Calculated properties

- rearranged NH2/NH-terminated amorphous Si3N4 after adsorption of 5.2 HF/nm², 1.16 nm² slab cell: r2SCAN+rVV10 (remark: a rebuilt layer, which a real surface needn't reach; one patch of a glass that a learned potential made; the starting surface has a lower form) conduction band edge of the slab's upper half on the absolute (vacuum) scale -1.12 eV